Calculated properties

Within HISS, O vacancy decorated with 2 H atoms near the amorphous SiO2/amorphous InGaZnO4 interface (2.2 Å into the amorphous InGaZnO4 from interface 2) (remark: one site in one model; shallow levels aren't counted; the passivant doesn't stay bonded at the defect; a nearby site is lower; a lower state of another sort isn't counted; includes a wider rearrangement of the stack) is found to have a q(EF = E_VBM), a-InGaZnO4 of 4 e and an equilibrium defect charge in the n-type limit, EF = EC of amorphous InGaZnO4 of 2 e.